Relaxed structures from a DFT study of these cases:
- a Ge dangling bond (backed by two Ge and one Si) with added Cl near the interface of SiO2 on relaxed Si0.25Ge0.75(001)
- a Ge dangling bond (backed by two Ge and one Si) near the interface of SiO2 on relaxed Si0.25Ge0.75(001)

They can include metastable forms and reference structures, such as a clean host or a free molecule. Learned potentials proposed many of the starting structures, and made any amorphous part.

A periodic cell (ClGe70H3O72Si66), relaxed in r2SCAN:
212
Lattice="11.2212 0 0 0 11.2212 0 0.0683 0.5976 30.4881" pbc="T T T"
O 10.423 5.532 0.009
O 11.135 0.358 0.321
Ge 6.633 1.151 0.506
Si 6.703 6.301 0.52
Ge 1.524 7.217 0.491
O 6.38 7.895 0.539
O 3.515 11.128 0.5
Si 4.758 4.803 0.635
Si 0.961 1.518 0.829
Si 10.08 10.408 0.786
Si 9.575 4.441 0.87
Si 5.57 8.854 1.612
Si 2.72 0.405 1.874
Ge 5.643 2.955 1.903
Ge 2.886 5.757 1.893
Ge 0.096 8.688 1.929
Ge 8.345 0.226 2.014
Ge 11.037 3.066 2.116
Ge 8.255 5.782 2.236
Ge 4.24 7.379 3.191
Ge 4.148 1.654 3.343
Ge 6.987 9.91 3.307
Ge 1.542 10.054 3.335
Ge 1.423 4.411 3.376
Ge 9.82 7.294 3.359
Ge 9.68 1.634 3.512
Ge 6.969 4.255 3.549
Ge 5.57 0.157 4.707
Ge 11.212 0.169 4.75
Ge 5.52 5.828 4.725
Si 2.877 8.652 4.743
Si 2.799 3.027 4.784
Ge 11.206 5.829 4.764
Si 8.425 8.644 4.77
Si 8.395 2.998 4.959
Ge 1.41 1.606 6.144
Si 4.149 4.427 6.149
Ge 7.03 7.202 6.112
Ge 1.436 7.256 6.119
Si 4.208 10.007 6.145
Si 9.808 9.998 6.147
Ge 6.975 1.552 6.193
Si 9.827 4.413 6.19
Ge 5.562 3.019 7.544
Ge 5.611 8.623 7.527
Ge 11.211 8.627 7.55
Ge 2.823 0.173 7.551
Ge 8.434 0.155 7.566
Ge 11.221 3.01 7.561
Ge 2.788 5.806 7.558
Ge 8.424 5.797 7.563
Ge 4.184 1.612 8.999
Ge 9.819 1.594 8.986
Ge 1.415 4.383 8.999
Ge 7.028 4.366 8.985
Ge 4.203 7.223 8.967
Ge 9.804 7.22 8.997
Ge 1.426 9.99 8.998
Ge 7.031 9.979 8.991
Si 2.823 3.017 10.396
Si 8.448 2.987 10.377
Ge 5.587 5.778 10.376
Ge 11.191 5.761 10.399
Si 2.835 8.603 10.388
Si 8.413 8.611 10.389
Ge 5.617 11.404 10.397
Ge 11.225 11.396 10.413
Si 9.791 9.977 11.74
Ge 1.449 1.626 11.796
Ge 7.068 1.615 11.791
Si 9.804 4.34 11.776
Si 4.196 4.383 11.769
Ge 1.437 7.169 11.758
Ge 7.013 7.198 11.767
Si 4.221 9.979 11.752
Ge 8.405 5.732 13.14
Ge 11.169 8.558 13.089
Ge 11.229 3.018 13.218
Ge 5.641 3.067 13.165
Ge 2.812 5.725 13.21
Ge 5.572 8.585 13.186
Ge 2.893 11.401 13.152
Ge 8.471 11.377 13.188
Ge 1.385 9.968 14.423
Ge 9.827 7.087 14.546
Ge 4.332 1.612 14.586
Ge 9.838 1.606 14.642
Ge 4.137 7.19 14.642
Ge 7.076 9.92 14.579
Ge 1.442 4.341 14.735
Ge 6.991 4.466 14.69
Si 8.502 8.519 15.926
Si 2.659 8.6 15.918
Si 8.424 3.023 15.994
Ge 0.083 11.352 15.968
Ge 5.755 11.366 16.002
Si 2.879 2.87 16.063
Ge 11.231 5.815 16.135
Ge 5.563 5.922 16.16
Ge 3.772 10.366 17.041
Si 10.309 9.498 17.096
Si 2.043 0.856 17.155
Si 7.228 1.538 17.346
Si 0.834 7.827 17.253
Si 4.275 4.285 17.401
Si 7.074 7.382 17.449
Ge 9.901 4.208 17.5
H 10.927 3.163 17.966
O 8.447 0.89 18.279
O 7.751 6.272 18.421
O 3.321 5.059 18.538
O 6.523 8.555 18.477
H 3.983 9.999 18.506
Si 5.566 2.65 18.556
O 9.883 9.899 18.64
O 1.879 0.795 18.819
O 1.029 7.699 18.902
O 4.38 1.602 19.009
Si 8.895 5.495 19.26
Si 9.038 11.068 19.371
O 0.915 5.217 19.679
Si 2.947 1.574 19.76
Si 2.401 4.612 19.797
O 9.964 6.599 19.806
O 2.29 3.029 19.895
O 6.268 3.156 19.925
Si 0.347 6.705 19.985
Si 6.691 9.162 19.973
O 7.733 10.392 20.061
O 10.043 0.577 20.434
O 5.245 9.683 20.517
O 8.178 4.813 20.557
Si 6.728 4.241 21.011
O 5.606 5.405 21.038
O 7.198 8.01 21.014
O 3.214 0.983 21.227
O 3.004 5.11 21.2
O 4.008 7.489 21.277
O 0.712 7.175 21.484
Si 4.258 5.957 21.722
Si 4.458 8.966 21.75
Si 10.608 11.422 21.919
O 10.099 9.904 22.132
O 3.156 9.791 22.206
O 0.99 11.423 22.231
O 6.81 3.465 22.413
Si 2.604 11.307 22.416
Si 6.986 7.976 22.624
O 5.577 8.751 22.935
O 9.905 1.194 22.972
O 6.958 6.45 23.149
Si 0.565 6.907 23.068
O 4.282 5.809 23.332
O 11.095 5.48 23.366
O 8.193 8.669 23.404
Si 9.718 9.135 23.492
O 10.805 7.988 23.739
O 1.994 6.995 23.803
O 3.188 0.553 23.857
Si 6.586 3.024 23.947
O 5.203 2.23 24.176
O 9.786 3.465 24.169
O 7.724 1.944 24.335
Si 9.336 1.94 24.279
Si 3.247 6.256 24.499
Si 10.167 4.955 24.58
Si 7.244 5.912 24.658
O 9.762 10.111 24.743
O 6.66 4.402 24.821
O 8.851 5.862 24.825
Si 4.116 1.317 24.955
O 2.78 4.935 25.292
O 3.968 7.294 25.5
O 9.886 1.274 25.653
O 3.131 2.345 25.717
O 6.587 6.984 25.692
O 11 4.936 25.957
Si 10.289 10.962 25.971
O 0.676 10.835 26.127
O 4.818 11.567 26.077
Si 3.185 3.811 26.372
Si 5.249 7.528 26.466
O 5.255 9.091 26.914
O 4.639 4.117 26.997
O 9.609 10.36 27.314
Si 4.557 10.513 27.317
O 2.943 10.392 27.376
Si 10.717 4.922 27.537
Si 1.474 10.995 27.534
O 2.178 3.833 27.614
O 9.18 5.339 27.839
O 5.127 6.598 27.784
O 1.434 1.328 27.932
O 10.967 3.445 28.177
Si 5.237 5.029 28.18
O 0.483 6.038 28.194
O 6.761 4.494 28.333
Si 1.231 2.833 28.436
Si 10.29 9.755 28.65
O 0.647 10.164 28.656
O 10.266 8.145 28.773
O 5.065 10.979 28.82
Si 8.063 5.176 28.989
Si 11.269 7.023 29.403
O 4.46 4.866 29.594
O 7.556 6.606 29.586
H 7.339 2.222 29.694
Cl 3.324 8.688 29.931
O 9.504 10.398 29.901
O 1.608 2.892 30
O 8.678 4.303 30.228
Si 5.062 11.222 30.478
